| formula | system | theory | remark | result |
|---|---|---|---|---|
| hydroxylated monoclinic HfO2(-111), with 2.3 terminal OH and 2.3 bridging OH per nm² | band of the symmetric Hf-O stretch of OH bonded to two Hf (mixed with the symmetric Hf-O stretch of O bonded to two Hf; skeletal bend at Hf bonded to two Cl and three O; one mode per cell) at the reacting site before the step (O)2HfCl2* + H2O → (O)2HfCl(OH)* + HCl (earlier: HfCl4 binds at O-H and loses Cl as HCl, then the grafted group loses Cl as HCl to another O-H), 1.3 nm² cell | r²SCAN+rVV10 | - | average length of the stretching bonds 2.127 Å; Cartesian force constant of the bonded pair projected onto the bond axis 6.0 eV/Å² |
| (101) surface of α-cristobalite SiO$_2$ with 4.9 Q³ silanols/nm² | band of the Si-O stretch of OH bonded to Si (mixed with the bend of OH bonded to Si; motion of the slab's own bonds; one mode per cell) at the reacting site before the step Hf-O-H* + SiH3(NiPr2) → Hf-O-SiH3* + HNiPr2 (earlier: HfCl4 binds at O-H and loses Cl as HCl, then H2O replaces the grafted group's Cl with OH, releasing HCl (three times)), 1.6 nm² per periodic cell | r²SCAN+rVV10 | - | average length of the stretching bonds 1.614 Å; Cartesian force constant of the bonded pair projected onto the bond axis 28.0 eV/Å²; weight of the assigned motion in the band 49 % |
| saturated AlN(10$\bar{1}$0) with one Al–NH$_2$ bond per topmost Al and one N–H bond per topmost N | band of the antisymmetric C-H stretch of CH3 bonded to N (the higher in wavenumber of 2 such; 3 modes per cell) at the reacting site after the step N-H* + Hf(NMe2)4 → N-Hf(NMe2)3* + HNMe2, 0.9 nm² per periodic cell | DFT (PBEsol) | the product may have lower forms | average length of the stretching bonds 1.107 Å |
| dimerized Si(100)-(2×1) slab with one Si–NH$_2$ and one Si–H bond per dimer (all Si–NH$_2$ on the same side of the row) | band of the symmetric N-H stretch of weakly hydrogen-bonded NH2 bonded to Si (one mode per cell) at the reacting site after the step N-H* + SiMe3(NMe2) → N-SiMe3* + HNMe2, 1.2 nm² per periodic cell | DFT (PBEsol) | the product may have lower forms | average length of the stretching bonds 1.024 Å |
| β-Si3N4(0001) with 6.0 NH2 and 6.0 NH per nm² | band of the symmetric N-H stretch of hydrogen-bonded NH2 bonded to Si (one mode per cell) at the reacting site after the step N-H* + Hf(MeCp)2Me(OMe) → N-Hf(MeCp)2(OMe)* + CH4, 1.5 nm² cell | r²SCAN+rVV10 | the product may have lower forms | average length of the stretching bonds 1.011 Å; Cartesian force constant of the bonded pair projected onto the bond axis 41.6 eV/Å²; H···N hydrogen bond distance 2.11 Å |
| bare (0001)-oriented Ru | band of the antisymmetric N-C stretch of CH3 bonded to N (mixed with the skeletal bend at Hf bonded to three N and three Ru; one mode per cell) at the reacting site after the step Hf(NMe2)4 → Hf(NMe2)3* + NMe2*, 1.0 nm² per periodic cell | r²SCAN+rVV10 | the product may have lower forms | average length of the stretching bonds 1.446 Å; Cartesian force constant of the bonded pair projected onto the bond axis 20.4 eV/Å²; weight of the assigned motion in the band 62 % |
| hydroxylated α-Al2O3(0001), with 15.3 bridging OH per nm² | band of the C-C stretch of CH3 bonded to C (one mode per cell) at the reacting site after the step O-H* + Hf(MeCp)2Me(OMe) → O-Hf(MeCp)2(OMe)* + CH4, 1.4 nm² cell | DFT (PBEsol) | the product may have lower forms | average length of the stretching bonds 1.495 Å |
| (110)-oriented germanium with hydrogen surface termination outside the reaction site | band of the antisymmetric Ge-H stretch of GeH3 bonded to Ge (2 modes per cell) at the reacting site before the step GeH3* → GeH* + H2(g) (at two bonded surface atoms (Ge-GeH3 and Ge-H)), 1.4 nm² per periodic cell | DFT (PBEsol) | - | average length of the stretching bonds 1.537 Å |
| (3 NH$_2$ + NH$_3$)/GaN(0001) with one adsorbate atop every surface Ga | band of the N-H stretch of hydrogen-bonded NH2 bonded to Ga (3 modes per cell), 1.0 nm² per periodic cell | rev-vdW-DF2 | the slab has an unscreened polarization field | average length of the stretching bonds 1.035 Å |